{"formula": "α-quartz SiO2(10-10) with 7.6 vicinal silanols per nm²", "case": "etch step (*O)3Si(OH) + HCl(g) → (*O)2SiCl(OH) + *OH (HCl breaking the Si-O back bond), 1.31 nm² surface cell", "xc": "r2SCAN+rVV10", "zero-point correction to the activation barrier (from the adsorbed state) [eV]": 0.05, "zero-point correction to the transition-state energy (relative to the separated reactants) [eV]": 0.10, "zero-point correction to the adsorption energy before reaction [eV]": 0.06, "zero-point correction to the reaction energy (from the separated reactants to the product) [eV]": 0.12}